DFT results

luzonite-type Ga₀.₇₅Al₀.₂₅As, Mn_Ga defect, alloy with ordered site occupancies by HSE06 => nearest-neighbor Mn-As distance (charge state 0) 2.49 angstrom, displacement of Mn from the lattice site in charge state 0 0.01 angstrom, nearest-neighbor Mn-As distance (charge state -1) 2.52 angstrom, displacement of Mn from the lattice site in charge state -1 0.00 angstrom